Relaxed structures from a DFT study of interstitial O near the interface of SiO2 on the polar faces of GaN

They can include metastable forms and reference structures, such as a clean host or a free molecule. Learned potentials proposed many of the starting structures, and made any amorphous part.

A periodic cell (Ga79H6N75O74Si33), relaxed in r2SCAN:
267
Lattice="11.4786 0 0 -0.4415 11.4701 0 0.483 -0.349 25.1699" pbc="T T T"
N 2.328 8.851 0.411
N 8.49 7.197 0.49
N 4.622 11.117 0.577
N 9.411 4.182 0.68
N 6.279 4.884 0.722
N 3.25 5.737 0.691
N 0.145 6.482 0.694
N 5.44 8.016 0.658
N 1.92 0.47 0.824
N 1.037 3.469 0.82
N 10.738 9.568 0.807
N 7.751 10.361 0.829
N 10.344 1.187 0.883
N 7.226 1.926 0.874
N 4.141 2.723 0.938
Ga 8.045 5.432 1.245
Ga 1.908 7.067 1.238
Ga 10.284 7.739 1.23
Ga 4.1 9.351 1.189
Ga 3.749 0.884 1.329
Ga 11.154 4.741 1.337
Ga 5.026 6.207 1.342
Ga 7.229 8.552 1.294
Ga 1.059 10.097 1.294
Ga 6.784 0.114 1.364
Ga 9.008 2.429 1.411
Ga 2.791 3.997 1.402
Ga 0.592 1.707 1.479
Ga 5.909 3.188 1.497
Ga 9.483 10.892 1.48
N 8.095 5.496 3.241
N 1.927 7.052 3.22
N 10.285 7.78 3.221
N 7.223 8.54 3.25
N 4.121 9.321 3.189
N 6.782 0.118 3.322
N 3.709 0.887 3.306
N 2.795 3.977 3.333
N 11.183 4.724 3.296
N 5.017 6.258 3.286
N 1.053 10.074 3.258
N 0.612 1.679 3.4
N 8.986 2.435 3.364
N 5.899 3.189 3.413
N 9.448 10.848 3.404
Ga 1.942 0.379 3.947
Ga 9.416 4.233 3.93
Ga 6.344 4.996 3.944
Ga 3.239 5.77 3.91
Ga 0.153 6.526 3.879
Ga 8.541 7.272 3.901
Ga 5.445 8.057 3.887
Ga 2.382 8.819 3.907
Ga 10.777 9.545 3.928
Ga 4.575 11.079 3.943
Ga 10.321 1.171 4.012
Ga 7.226 1.894 3.98
Ga 4.107 2.677 3.967
Ga 1.035 3.474 3.977
Ga 7.665 10.316 3.956
N 1.926 0.381 5.9
N 7.218 1.903 5.911
N 4.101 2.685 5.911
N 1.036 3.459 5.909
N 9.421 4.234 5.893
N 6.346 4.999 5.907
N 3.252 5.757 5.851
N 0.163 6.523 5.852
N 8.546 7.288 5.876
N 5.464 8.058 5.853
N 2.39 8.829 5.869
N 10.784 9.56 5.882
N 7.669 10.318 5.916
N 4.582 11.087 5.907
N 10.319 1.165 5.961
Ga 3.684 0.886 6.539
Ga 8.967 2.445 6.53
Ga 5.884 3.187 6.495
Ga 2.792 3.991 6.541
Ga 11.2 4.734 6.511
Ga 8.114 5.512 6.46
Ga 5 6.286 6.506
Ga 1.945 7.041 6.482
Ga 10.318 7.795 6.514
Ga 9.449 10.818 6.536
Ga 6.79 0.127 6.564
Ga 0.63 1.672 6.559
Ga 7.213 8.545 6.558
Ga 4.153 9.306 6.565
Ga 1.056 10.08 6.558
N 5.871 3.191 8.417
O 8.155 5.528 8.446
N 5.011 6.28 8.438
N 1.971 7.05 8.407
N 6.804 0.14 8.521
N 3.678 0.883 8.485
N 0.639 1.672 8.518
N 8.938 2.469 8.463
N 2.771 4.006 8.483
N 11.194 4.721 8.454
N 10.31 7.796 8.465
N 7.231 8.528 8.529
N 4.185 9.292 8.535
N 1.059 10.088 8.532
N 9.468 10.81 8.487
Ga 10.299 1.173 9.021
Ga 0.213 6.527 8.995
Ga 4.093 2.705 9.065
Ga 6.248 4.955 9.078
Ga 2.388 8.797 9.136
Ga 4.582 11.112 9.122
Ga 1.944 0.392 9.22
Ga 7.174 1.963 9.166
Ga 1.04 3.459 9.192
Ga 9.483 4.175 9.154
Ga 3.258 5.779 9.166
Ga 8.586 7.354 9.222
Ga 5.499 7.975 9.245
Ga 10.796 9.554 9.201
Ga 7.704 10.339 9.168
N 6.694 5.129 10.819
N 10.259 1.199 10.896
N 4.026 2.698 10.935
N 0.279 6.541 10.857
N 7.137 1.965 11.111
N 9.521 4.2 11.061
N 3.245 5.798 11.075
N 2.422 8.821 11.081
N 7.777 10.361 11.11
N 4.571 11.136 11.095
N 0.997 3.432 11.215
N 8.649 7.346 11.16
N 10.851 9.521 11.23
N 1.944 0.398 11.275
N 5.521 8.018 11.26
Ga 4.186 9.331 11.507
Ga 11.234 4.86 11.636
Ga 6.834 0.148 11.697
Ga 3.755 1.004 11.737
Ga 0.469 1.589 11.691
Ga 8.939 2.443 11.678
Ga 8.225 5.508 11.723
Ga 10.457 7.644 11.683
Ga 9.572 10.916 11.684
Ga 2.835 4.007 11.77
Ga 1.942 7.025 11.771
Ga 5.689 3.021 11.923
Ga 7.313 8.598 11.889
Ga 1.141 10.041 11.916
N 5.915 4.832 12.053
Ga 4.823 6.317 12.19
O 10.755 6.062 13.095
O 10.956 0.319 13.198
O 4.782 1.891 13.269
H 2.881 3.999 13.3
H 1.74 6.984 13.282
O 8.944 1.995 13.434
O 6.207 11.255 13.43
O 8.296 5.35 13.512
O 7.482 8.923 13.677
O 1.457 9.732 13.666
O 4.546 6.863 13.913
Si 9.819 0.925 14.262
Si 9.684 5.603 14.253
Si 7.091 10.326 14.4
O 8.485 11.13 14.767
Si 4.898 2.334 14.856
O 5.981 3.566 14.903
O 3.586 10.483 14.949
O 10.163 4.259 14.989
Si 2.261 9.529 15.036
Si 3.741 6.769 15.3
O 9.626 6.834 15.304
O 3.453 2.816 15.386
O 2.837 5.405 15.361
O 2.718 8.017 15.366
O 10.562 1.674 15.485
O 6.115 10.176 15.702
O 5.406 1.113 15.77
O 0.965 3.471 15.754
Si 10.872 3.193 15.968
Si 2.484 3.962 15.989
O 7.32 5.827 15.988
Si 4.739 10.986 15.981
Si 6.716 4.303 16.157
O 1.386 9.976 16.307
Si 8.477 6.915 16.429
O 7.854 3.299 16.711
O 4.682 6.826 16.663
O 8.128 8.484 16.689
O 10.379 9.922 16.869
O 5.57 4.457 17.298
O 10.302 3.335 17.496
Si 8.92 9.643 17.515
Si 0.384 9.725 17.52
O 4.219 10.748 17.496
O 2.641 4.058 17.572
O 7.957 10.929 17.71
Si 5.214 5.922 17.917
O 9.066 6.418 17.856
Si 8.767 3.186 18.055
O 0.531 8.252 18.226
O 0.733 10.877 18.617
O 6.565 6.41 18.718
O 8.525 1.793 18.819
Si 4.789 -0.148 19.006
Si 7.906 0.316 19.01
Si 2.691 4.851 18.959
O 4.042 5.753 19.015
O 9.333 9.226 19.036
O 8.304 4.332 19.116
O 1.412 5.838 19.121
Si 8.098 5.942 19.068
O 6.315 0.351 19.176
O 3.853 1.169 19.221
Si 0.963 7.347 19.511
O 2.754 3.655 20.029
O 3.942 10.099 20.013
Si 1.086 -0.131 20.167
O 2.254 8.041 20.191
Si 3.06 2.097 20.309
O 1.595 1.381 20.435
Si 9.344 10.122 20.397
O 8.04 11.07 20.355
O 8.584 6.604 20.451
O 11.2 7.205 20.571
O 10.586 11.138 20.61
Si 2.814 9.369 20.925
O 1.573 10.395 21.087
Si 9.751 7.376 21.266
O 9.398 8.943 21.488
O 4.013 2.187 21.613
O 5.374 0.028 22.312
O 3.244 8.91 22.432
Si 4.866 1.475 22.768
O 9.691 6.751 22.792
O 5.753 8.952 23.372
O 6.086 2.232 23.536
O 4.945 4.456 23.486
O 11.094 4.58 23.517
O 2.354 5.043 23.534
O 1.13 7.649 23.495
O 9.802 2.217 23.601
O 8.399 4.415 23.614
O 7.002 6.548 23.627
O 1.144 1.184 23.708
O 7.823 -0.261 23.778
O 4.308 6.902 23.772
O 8.336 8.617 23.842
Si 2.307 8.696 23.756
O 9.945 10.633 23.807
Ga 5.633 10.692 23.751
O 3.721 1.05 23.911
Ga 6.635 3.999 23.936
Ga 0.786 5.895 23.901
Si 8.56 7.03 23.917
O 1.676 10.2 23.861
Si 9.823 3.758 24.024
Ga 10.881 0.878 24.075
Si 3.805 5.378 24.063
Si 5.767 7.553 24.055
Si 2.343 0.283 24.233
Si 8.477 10.156 24.227
H 7.681 1.544 25.017
H 1.524 3.063 24.966
H 11.162 9.342 24.961
H 4.704 2.393 25.092

A periodic cell (Ga79H6N75O74Si33, charge +2), relaxed in r2SCAN:
267
Lattice="11.4786 0 0 -0.4415 11.4701 0 0.483 -0.349 25.1699" pbc="T T T"
N 2.345 8.841 0.419
N 8.504 7.187 0.503
N 4.636 11.11 0.582
N 9.429 4.176 0.695
N 6.293 4.878 0.738
N 3.267 5.732 0.704
N 0.164 6.475 0.704
N 5.454 8.008 0.667
N 1.935 0.461 0.833
N 1.056 3.464 0.83
N 10.755 9.558 0.813
N 7.767 10.354 0.841
N 10.361 1.179 0.889
N 7.24 1.921 0.883
N 4.156 2.718 0.951
Ga 8.06 5.423 1.243
Ga 1.926 7.061 1.237
Ga 10.301 7.73 1.222
Ga 4.114 9.345 1.183
Ga 3.764 0.877 1.319
Ga 11.173 4.735 1.333
Ga 5.041 6.202 1.344
Ga 7.242 8.544 1.288
Ga 1.077 10.087 1.287
Ga 6.798 0.106 1.353
Ga 9.024 2.42 1.402
Ga 2.808 3.994 1.406
Ga 0.608 1.7 1.473
Ga 5.924 3.182 1.5
Ga 9.502 10.885 1.472
N 1.949 7.043 3.235
N 10.306 7.773 3.229
N 4.138 9.312 3.202
N 6.796 0.111 3.325
N 3.725 0.881 3.313
N 2.814 3.975 3.349
N 11.204 4.719 3.306
N 8.112 5.489 3.26
N 5.034 6.251 3.302
N 7.237 8.532 3.259
N 1.073 10.065 3.263
N 0.631 1.675 3.405
N 9.003 2.428 3.369
N 5.914 3.182 3.429
N 9.467 10.84 3.407
Ga 1.958 0.37 3.933
Ga 9.439 4.223 3.912
Ga 6.358 4.989 3.935
Ga 3.26 5.766 3.916
Ga 0.177 6.52 3.871
Ga 8.561 7.271 3.885
Ga 5.46 8.05 3.884
Ga 2.399 8.811 3.905
Ga 10.796 9.54 3.915
Ga 7.683 10.311 3.937
Ga 4.589 11.071 3.93
Ga 10.34 1.163 3.996
Ga 7.243 1.884 3.964
Ga 4.119 2.668 3.96
Ga 1.054 3.467 3.971
N 1.939 0.374 5.901
N 7.234 1.892 5.91
N 4.112 2.678 5.923
N 1.058 3.456 5.919
N 9.447 4.226 5.897
N 6.365 4.985 5.933
N 3.285 5.752 5.882
N 0.193 6.518 5.866
N 8.57 7.29 5.884
N 5.48 8.044 5.876
N 2.407 8.818 5.885
N 10.803 9.557 5.883
N 7.687 10.314 5.912
N 4.595 11.077 5.913
N 10.337 1.16 5.96
Ga 8.143 5.51 6.401
Ga 6.803 0.114 6.538
Ga 3.694 0.875 6.523
Ga 0.646 1.667 6.541
Ga 8.985 2.434 6.501
Ga 5.896 3.161 6.463
Ga 2.808 3.988 6.539
Ga 11.225 4.732 6.498
Ga 5.03 6.276 6.515
Ga 1.972 7.032 6.493
Ga 10.348 7.793 6.495
Ga 7.231 8.547 6.536
Ga 1.074 10.074 6.545
Ga 9.467 10.815 6.514
Ga 4.166 9.3 6.557
N 8.944 2.466 8.448
N 5.881 3.155 8.422
N 2.019 7.028 8.442
N 6.81 0.127 8.512
N 3.682 0.878 8.484
N 0.649 1.674 8.516
N 2.785 4.013 8.503
N 11.211 4.726 8.461
O 8.159 5.527 8.457
N 5.091 6.247 8.515
N 10.348 7.795 8.464
N 7.242 8.54 8.524
N 1.079 10.08 8.535
N 9.482 10.812 8.48
N 4.198 9.281 8.552
Ga 6.359 4.892 8.939
Ga 10.312 1.175 9
Ga 4.081 2.69 9.048
Ga 0.245 6.525 8.996
Ga 7.195 1.926 9.128
Ga 9.502 4.168 9.102
Ga 2.398 8.791 9.141
Ga 7.72 10.349 9.146
Ga 4.586 11.113 9.102
Ga 1.942 0.388 9.205
Ga 1.045 3.454 9.182
Ga 3.306 5.761 9.198
Ga 8.618 7.396 9.169
Ga 5.52 7.997 9.239
Ga 10.813 9.567 9.182
N 6.615 5.174 10.842
N 10.233 1.235 10.878
N 3.953 2.692 10.931
N 0.294 6.544 10.875
N 9.412 4.25 11.018
N 7.11 1.99 11.089
N 3.322 5.775 11.148
N 8.647 7.421 11.116
N 2.423 8.808 11.102
N 7.773 10.397 11.094
N 4.559 11.162 11.085
N 0.941 3.445 11.228
N 10.844 9.548 11.224
N 1.909 0.398 11.271
N 5.528 8.048 11.286
Ga 4.174 9.369 11.498
Ga 11.185 4.871 11.623
Ga 6.826 0.158 11.689
Ga 3.696 0.978 11.734
Ga 0.434 1.585 11.72
Ga 8.914 2.456 11.665
Ga 8.335 5.668 11.73
Ga 10.474 7.694 11.667
Ga 9.563 10.948 11.672
Ga 2.766 3.989 11.811
N 5.872 4.847 11.812
Ga 1.944 7.025 11.804
Ga 5.601 2.901 11.863
Ga 7.315 8.672 11.896
Ga 1.13 10.047 11.928
Ga 4.787 6.48 12.28
O 10.575 6.071 13.033
O 10.955 0.37 13.176
O 4.753 1.923 13.265
H 2.858 3.983 13.335
H 1.754 6.914 13.315
O 8.918 2.018 13.414
O 6.192 11.275 13.416
O 8.141 5.36 13.48
O 7.462 8.947 13.681
O 1.436 9.725 13.667
O 4.679 6.767 14.028
Si 9.805 0.96 14.253
Si 9.548 5.605 14.251
Si 7.074 10.358 14.406
O 8.481 11.154 14.731
Si 4.858 2.372 14.87
O 5.937 3.613 14.877
O 10.069 4.254 14.927
O 3.558 10.537 14.935
Si 2.259 9.548 15.037
O 9.538 6.84 15.279
O 2.783 8.041 15.286
O 3.401 2.841 15.37
O 2.833 5.431 15.387
Si 3.764 6.77 15.371
O 10.556 1.711 15.459
O 0.909 3.567 15.712
O 6.09 10.217 15.693
O 5.384 1.15 15.76
Si 10.827 3.239 15.945
Si 2.442 3.989 16.007
O 7.275 5.836 15.984
Si 4.71 11.023 15.986
Si 6.668 4.318 16.171
O 1.38 9.936 16.313
Si 8.422 6.93 16.449
O 7.802 3.303 16.704
O 4.656 6.856 16.743
O 8.093 8.499 16.692
O 10.369 9.897 16.861
O 5.515 4.464 17.297
O 10.254 3.379 17.46
Si 8.911 9.644 17.524
Si 0.37 9.705 17.532
O 4.187 10.772 17.488
O 2.594 4.046 17.585
O 7.958 10.937 17.698
O 9.028 6.418 17.855
Si 8.73 3.192 18.046
Si 5.182 5.912 17.977
O 0.521 8.231 18.227
O 0.715 10.863 18.618
O 6.542 6.394 18.75
O 8.516 1.793 18.798
Si 4.775 -0.146 19.013
Si 7.897 0.316 19.003
Si 2.648 4.827 18.988
O 9.32 9.221 19.04
O 8.275 4.327 19.114
O 4.008 5.717 19.056
O 1.376 5.819 19.131
Si 8.082 5.937 19.089
O 6.306 0.347 19.153
O 3.844 1.17 19.236
Si 0.954 7.337 19.522
O 2.707 3.629 20.047
O 3.933 10.092 20.005
Si 1.074 -0.158 20.177
O 2.265 8.015 20.178
Si 3.043 2.079 20.335
O 8.027 11.073 20.348
Si 9.325 10.117 20.405
O 1.59 1.347 20.463
O 8.587 6.592 20.462
O 11.196 7.223 20.587
O 10.573 11.121 20.621
Si 2.812 9.346 20.917
O 1.556 10.351 21.083
Si 9.746 7.377 21.278
O 9.362 8.938 21.496
O 4.007 2.186 21.631
O 5.386 0.032 22.307
O 3.253 8.894 22.423
Si 4.876 1.475 22.775
O 9.701 6.747 22.801
O 5.759 8.945 23.379
O 6.098 2.228 23.549
O 4.961 4.452 23.498
O 11.11 4.57 23.531
O 1.141 7.641 23.507
O 9.806 2.208 23.622
O 8.415 4.42 23.638
O 2.366 5.028 23.55
O 7.008 6.536 23.636
O 1.16 1.177 23.721
Ga 5.647 10.688 23.737
O 7.836 -0.269 23.793
O 4.314 6.898 23.784
Si 2.324 8.685 23.751
O 9.96 10.619 23.821
O 3.742 1.038 23.928
Ga 6.651 3.994 23.936
Ga 0.802 5.887 23.899
Si 8.568 7.014 23.924
O 8.338 8.602 23.866
O 1.698 10.19 23.869
Si 9.839 3.752 24.033
Ga 10.895 0.867 24.069
Si 3.818 5.37 24.069
Si 5.776 7.545 24.057
Si 2.36 0.273 24.237
Si 8.489 10.145 24.234
H 7.691 1.543 25.025
H 1.547 3.061 24.975
H 11.18 9.332 24.966
H 4.721 2.393 25.105

A periodic cell (Ga79H6N75O74Si33), relaxed in r2SCAN:
267
Lattice="11.4786 0 0 -0.4415 11.4701 0 0.483 -0.349 25.1699" pbc="T T T"
N 2.317 8.857 0.423
N 8.472 7.21 0.498
N 4.607 11.124 0.596
N 9.395 4.191 0.687
N 6.263 4.891 0.736
N 3.237 5.742 0.706
N 0.134 6.49 0.7
N 5.421 8.02 0.676
N 1.904 0.473 0.835
N 1.027 3.476 0.831
N 10.724 9.577 0.808
N 7.733 10.368 0.834
N 10.327 1.197 0.889
N 7.208 1.936 0.887
N 4.128 2.731 0.956
Ga 10.27 7.747 1.233
Ga 4.086 9.357 1.21
Ga 3.733 0.892 1.344
Ga 11.14 4.748 1.342
Ga 8.028 5.441 1.258
Ga 1.895 7.072 1.253
Ga 7.209 8.561 1.31
Ga 1.044 10.1 1.303
Ga 6.77 0.125 1.381
Ga 8.99 2.438 1.422
Ga 2.779 4.003 1.423
Ga 5.012 6.211 1.364
Ga 0.576 1.713 1.485
Ga 5.895 3.198 1.521
Ga 9.467 10.899 1.482
N 8.076 5.504 3.25
N 1.916 7.055 3.235
N 10.273 7.789 3.218
N 4.109 9.324 3.212
N 6.766 0.132 3.34
N 3.696 0.897 3.324
N 11.17 4.73 3.297
N 5.002 6.261 3.308
N 7.199 8.549 3.263
N 1.041 10.079 3.264
N 0.597 1.683 3.404
N 8.965 2.441 3.374
N 5.885 3.203 3.435
N 2.785 3.983 3.354
N 9.431 10.854 3.404
Ga 9.403 4.242 3.936
Ga 3.228 5.775 3.938
Ga 0.136 6.532 3.883
Ga 8.528 7.282 3.905
Ga 5.429 8.054 3.918
Ga 2.366 8.824 3.92
Ga 10.761 9.553 3.928
Ga 1.927 0.385 3.952
Ga 10.303 1.177 4.014
Ga 7.205 1.91 4.007
Ga 4.099 2.686 3.995
Ga 1.02 3.478 3.98
Ga 6.332 5.007 3.979
Ga 7.65 10.324 3.963
Ga 4.56 11.084 3.955
N 1.913 0.387 5.905
N 7.187 1.926 5.946
N 4.097 2.693 5.946
N 1.025 3.456 5.909
N 9.413 4.241 5.882
N 6.328 5.01 5.944
N 3.238 5.76 5.884
N 0.144 6.529 5.854
N 8.537 7.305 5.858
N 5.444 8.041 5.896
N 2.373 8.833 5.883
N 10.772 9.575 5.878
N 7.65 10.329 5.92
N 4.566 11.087 5.92
N 10.302 1.168 5.961
Ga 3.669 0.888 6.543
Ga 8.957 2.46 6.527
Ga 11.189 4.734 6.509
Ga 8.101 5.525 6.506
Ga 1.918 7.044 6.489
Ga 10.3 7.811 6.516
Ga 9.433 10.823 6.537
Ga 6.773 0.135 6.569
Ga 0.611 1.673 6.558
Ga 5.87 3.221 6.564
Ga 2.769 3.99 6.553
Ga 4.984 6.267 6.581
Ga 7.209 8.546 6.558
Ga 4.136 9.306 6.575
Ga 1.038 10.087 6.562
N 11.258 4.706 8.449
N 8.496 5.613 8.402
N 1.912 7.068 8.415
N 6.781 0.146 8.528
N 3.65 0.862 8.495
N 0.619 1.66 8.519
N 8.933 2.45 8.457
N 5.81 3.183 8.51
N 2.75 3.99 8.498
N 4.889 6.266 8.536
N 10.352 7.874 8.463
N 7.219 8.545 8.526
N 1.055 10.104 8.539
N 9.448 10.81 8.49
N 4.163 9.293 8.55
Ga 10.278 1.164 9.014
Ga 0.162 6.536 8.995
Ga 4.023 2.657 9.074
Ga 9.533 4.162 9.112
Ga 2.36 8.799 9.136
Ga 4.567 11.111 9.125
Ga 1.917 0.389 9.227
Ga 7.173 1.96 9.155
Ga 1.025 3.439 9.193
Ga 3.129 5.788 9.18
Ga 8.629 7.413 9.214
Ga 5.492 7.976 9.222
Ga 10.799 9.582 9.209
Ga 7.683 10.343 9.165
Ga 5.823 4.851 9.443
O 7.461 5.608 9.44
N 10.229 1.183 10.892
N 0.22 6.522 10.862
N 3.973 2.723 10.96
N 9.377 4.196 11.035
N 7.113 1.96 11.102
N 3.194 5.762 11.108
N 2.383 8.797 11.087
N 7.743 10.364 11.115
N 4.541 11.135 11.109
N 0.904 3.423 11.22
N 8.56 7.317 11.188
N 5.496 8.018 11.243
N 10.809 9.499 11.246
N 1.921 0.398 11.282
N 6.067 4.895 11.415
Ga 4.146 9.32 11.473
Ga 11.106 4.844 11.611
Ga 7.966 5.45 11.621
Ga 6.806 0.152 11.701
Ga 3.732 1.011 11.748
Ga 0.428 1.568 11.711
Ga 8.918 2.426 11.666
Ga 10.373 7.604 11.704
Ga 9.542 10.906 11.679
Ga 5.685 3.063 11.834
Ga 2.717 3.986 11.801
Ga 1.879 7.004 11.789
Ga 7.285 8.61 11.898
Ga 1.104 10.032 11.913
Ga 4.855 6.269 12.049
O 10.65 6.029 13.068
O 10.954 0.334 13.191
O 4.82 1.99 13.245
H 2.774 3.962 13.327
H 1.673 6.97 13.3
O 6.643 -0.143 13.447
O 8.926 1.991 13.426
O 8.16 5.314 13.444
O 7.388 8.947 13.69
O 1.45 9.777 13.664
O 4.735 6.466 13.853
Si 9.547 5.576 14.192
Si 9.811 0.932 14.254
Si 7.062 10.367 14.407
Si 4.899 2.406 14.841
O 8.489 11.125 14.755
O 5.992 3.629 14.867
O 3.542 10.636 14.946
O 10.053 4.251 14.953
O 3.046 8.081 15.025
Si 2.34 9.53 14.967
Si 3.865 6.702 15.189
O 9.55 6.832 15.223
O 3.446 2.891 15.353
O 2.79 5.479 15.364
O 10.558 1.692 15.469
O 0.921 3.544 15.678
O 6.088 10.246 15.713
O 5.398 1.199 15.777
Si 10.835 3.228 15.924
Si 2.443 4.016 15.953
O 7.313 5.837 15.992
Si 4.718 11.072 15.982
Si 6.721 4.314 16.151
O 1.479 9.701 16.309
Si 8.467 6.938 16.404
O 4.735 6.811 16.591
O 7.846 3.294 16.697
O 8.143 8.514 16.655
O 10.444 9.886 16.852
O 5.571 4.446 17.292
O 10.298 3.367 17.463
O 2.578 4.073 17.541
Si 0.44 9.635 17.513
Si 8.969 9.648 17.487
O 4.2 10.787 17.487
O 8.043 10.962 17.679
O 9.07 6.447 17.827
Si 5.226 5.928 17.879
Si 8.77 3.203 18.036
O 0.509 8.191 18.272
O 0.832 10.822 18.561
O 6.567 6.423 18.692
O 8.537 1.814 18.811
Si 2.697 4.85 18.935
O 4.026 5.786 18.946
Si 4.827 -0.165 19.011
Si 7.956 0.319 18.985
Si 8.106 5.966 19.044
O 9.342 9.206 19.01
O 6.365 0.304 19.141
O 8.31 4.356 19.088
O 1.414 5.808 19.176
O 3.922 1.164 19.253
Si 0.967 7.316 19.563
O 2.829 3.653 19.992
O 3.984 10.068 20.003
Si 1.141 -0.142 20.101
O 2.258 8.038 20.213
O 1.613 1.387 20.348
Si 3.088 2.094 20.3
O 8.092 11.079 20.332
O 8.588 6.622 20.431
Si 9.38 10.111 20.364
O 10.639 11.112 20.525
O 11.21 7.172 20.624
Si 2.841 9.368 20.929
O 1.627 10.428 21.066
Si 9.748 7.372 21.277
O 9.424 8.95 21.473
O 3.978 2.187 21.645
O 5.359 0.033 22.323
O 3.248 8.918 22.443
Si 4.849 1.476 22.787
O 9.659 6.752 22.798
O 5.737 8.96 23.395
O 4.935 4.467 23.495
O 11.074 4.596 23.524
O 2.342 5.04 23.548
O 1.132 7.651 23.497
O 6.067 2.237 23.552
O 9.796 2.229 23.602
O 8.379 4.416 23.621
O 6.982 6.56 23.642
O 1.135 1.185 23.713
O 7.803 -0.248 23.786
O 4.287 6.909 23.787
O 8.326 8.633 23.833
Si 2.306 8.699 23.765
O 9.926 10.648 23.809
Ga 5.615 10.7 23.77
O 3.713 1.046 23.935
Ga 0.779 5.9 23.911
Si 8.538 7.046 23.928
O 1.669 10.202 23.863
Si 9.807 3.769 24.032
Ga 6.619 4.003 23.954
Ga 10.87 0.891 24.085
Si 3.792 5.381 24.078
Si 5.746 7.559 24.075
Si 2.331 0.283 24.245
Si 8.459 10.17 24.232
H 7.657 1.554 25.03
H 1.523 3.072 24.977
H 11.151 9.352 24.962
H 4.694 2.402 25.111
